| Formula | Space group | System | Method | Remark | Result | measured |
|---|---|---|---|---|---|---|
| orthorhombic TaTiGe2Si2 | Amm2 | - | r²SCAN+SOC | - | near-Fermi-level density of states (DOS, window half-width ≈ 0.2 eV) 0.479 states/eV per atom | - |
| cubic Mg6TiO8 | Fm-3m | uniaxial strain ∥ [001]: -0.75% | MS1 | - | mean atomic volume 10 Å³ per atom | - |
| orthorhombic Ca2MnAg3Ge4 | C222 | - | DFT (r2SCAN) | - | mean atomic volume 20 Å³ per atom | - |
| monoclinic CsRb2NbSe3Te | Cm | - | hybrid DFT (HSE06) | - | calculated energy gap 2.7 eV | - |
| PtPd6Ag | Fm-3m | - | GAM | - | near-Fermi-level density of states (DOS, window half-width ≈ 0.2 eV) 1.728 states/eV per atom | - |
| tetragonal FePdPt2 | P4/mmm | uniaxial strain ∥ [110]: +1.5% | DFT (PBEsol) | without LO-TO splitting | highest phonon wavenumber at q = 0 (without LO–TO splitting) 221 1/cm | - |
| CdO | Pm-3n | - | GW (G₀W₀@HSE06) | - | calculated energy gap 1.7 eV | CdO (Fm-3m): optical gap = 2.1 eV (mostly optical values, may exceed electronic gap) |
| orthorhombic Ba2PbF6 | Immm | (010) in-plane biaxial strain of +1.6%, no out-of-plane cell relaxation | DFT (r2SCAN) | without LO-TO splitting | highest phonon wavenumber at q = 0 (without LO–TO splitting) 300 1/cm | - |